First-principles data

Compound	Space group	System	Method	Result
InNb2Hf2	I4/mmm	-	HISS	near-Fermi-level density of states (DOS, window half-width ≈ 0.2 eV) 0.677 states/eV per atom
Al4NbZr	F-43m	+1% biaxial strain in the (001) plane, other dimensions held	r²SCAN	average nearest-neighbour interatomic distance 2.762 Å; shortest center-to-vertex distance in the Nb coordination polyhedron 3.056 Å; maximum distance from Nb to its first-shell neighbors 3.210 Å